| Compound | Space group | Case | Theory | Remark | Result |
|---|---|---|---|---|---|
| monoclinic MoZrO5 | C2/c | N-on-O substitution (site 2 of 3), 5% N | HSE06 hybrid DFT | doubtful: it relaxed to a cell whose proportions differ from the given one's by over 8% | theoretical largest E_g near the Fermi energy 2.767 eV; theoretical gap between the highest occupied and lowest unoccupied levels 2.767 eV; net spin magnetization integrated over the cell 1 μB; largest atomic spin magnetic moment 0.853 μB |
| tetragonal Ba2Se3 | I4_1md | Cl-on-Se substitution (5-fold site), 1 in 18 | SOGGA | - | theoretical largest E_g near the Fermi energy 0.755 eV; theoretical gap between the highest occupied and lowest unoccupied levels 0.000 eV |
| hexagonal Al3CrLa3Ge2(10-10) | P-62m | 6.2 Å film | GGA-PBEsol | - | specific surface energy 1.23 J/m^2 |
| orthorhombic SiS2 | Ibam | Br substituting for S, 1 in 32 | rVV10 | - | net spin magnetization integrated over the cell 1 μB; largest atomic spin magnetic moment 0.134 μB |
| tetragonal Ni2UP2(100) | I4/mmm | 7.4 Å film | r2SCAN meta-GGA | doubtful: the cell isn't fully relaxed | specific surface energy 1.77 J/m^2 |
| Nb2In5 | P4/mbm | (100) surface, 10.0 Å film | rev-vdW-DF2 | - | near-Fermi-level density of states (DOS, window half-width ≈ 0.2 eV) 0.848 states/eV per atom |
| hexagonal GaZnMg14 | P-6m2 | neutral Zn-on-Mg antisite (next to 1 Ga, 10 Mg and 1 Zn), 48-atom cell, from the pure elements | PET-OMat-S (machine-learned potential) | - | formation energy -0.03 eV |
| monoclinic MoTi4 | P2_1/m | - | HISS | - | theoretical VBM–CBM gap 0.00 eV |